crystal	space group	method	remark	net magnetization [μB/atom]
KPdSn₃	I4mm	r2SCAN	-	0.00
Mg₈NiAl₁₅O₃₂	R-3m	r2SCAN	the magnetic order is undecided	0.02